Computed values

Q: What does DFT-HSE06 give for YGaCl$_6$ (space group #148)?
A: The calculated direct gap E$_g$,dir is 4.602 eV, the polycrystalline shear modulus in the Voigt-Reuss-Hill approximation is 18.89 GPa, the Hill-averaged Young's modulus is 44.94 GPa, the C11 is 42.98 GPa, the C12 is 2.63 GPa and the C13 is 19.68 GPa.